When Ni2RbF6 [Fd-3m, cubic] is calculated with DFT (r2SCAN), the elastic shear modulus is 33 GPa and the Young's modulus of elasticity is 86 GPa.
When Ni2MnTe3 [P63/mmc] is calculated with DFT (r2SCAN), the volume is 20.7 A^3/atom.
We ran r2SCAN, of the electrons alone, at long wavelengths on Rb3As2Cl9 [Pnma, orthorhombic] and found that its index of refraction is 1.952 and its linear birefringence is 0.020.
We ran DFT (r2SCAN) on the point defect V_N[0] in NiLaBN [P4/nmm, tetragonal] (N-rich limit) and found that its formation enthalpy is 3.30 eV.
When the (10-17) facet of Co10Ba3O17 [R-3m, rhombohedral] is calculated with DFT (r2SCAN), the γ_surf is 1.10 J m-2.
We ran HSE06+D3 on Ca2SeI2 [R-3m] and found that its volume is 32.2 A^3/atom.
When TaHfTe [P4/nmm, tetragonal] is calculated with DFT (r2SCAN), the volume is 23.6 A^3/atom.
We ran HSE06, as a correction to r2SCAN+rVV10 on the (100) facet of CoSbSe [P213, cubic] and found that its HSE06 depth of the valence band maximum below the vacuum level is 5.45 eV and its electron affinity χ calculated with HSE06 is 4.25 eV.